Calculated properties

bare W(110), reaction Mo(PhEt)2 → C16H19Mo* + H* (by C-H scission; Mo(PhEt)2 = bis(ethylbenzene)molybdenum) at a full inhibitor layer of butylphosphonic acid (bound by BuPO3H2 → PC4H10O3* + ½ H2; 5.4 per nm²), less one molecule per cell,, 1.48 nm² cell | optB88-vdW//r2SCAN+rVV10 (remark: not checked against measurements; the reference layer relaxed to a lower form) | ΔEr for forming the adsorbed products from the non-interacting reactants: 1.24 eV
non-crystalline SiO2 with 4.1 surface OH groups per square nanometer, reaction [C2H5O]* + MoOCl4 → Cl* + [C2H5O]MoOCl3 at a full inhibitor layer of ethanol (bound by EtOH + OH* → C2H5O* + H2O; 3.4 per nm²), 1.45 nm² cell | rev-vdW-DF2//r2SCAN+rVV10 (remark: not checked against measurements; one patch of a glass that a learned potential made; the slab has a lower form) | ΔEr for forming the adsorbed products from the non-interacting reactants: -0.37 eV | reaction energy from the separated reactants to the separated products: 0.03 eV
H-transfer step from adsorbed CHOH to the Ir(111) surface, CHOH* → HCO* + H* | RPBE//rev-vdW-DF2 (remark: not checked against measurements) | energy of reaction with all species adsorbed separately: -0.14 eV
scission of surface-bound CHOH into surface-bound CH and OH on Mo(110) | r2SCAN+rVV10//rev-vdW-DF2 (remark: not checked against measurements) | energy of reaction with all species adsorbed separately: -2.42 eV